DFT results

DFT-HSE06 gives Nb on Hf's site next to interstitial F in monoclinic HfO2 [P21/c] (remark: Nb_Hf–F_i can rearrange into a lower defect; the host may rearrange around F_i(0); F_i can rearrange into a lower defect) a binding energy of the complex ((Nb_Hf–F_i)^1+ from Nb_Hf^1+ + F_i^0, positive if bound) of 0.05 eV.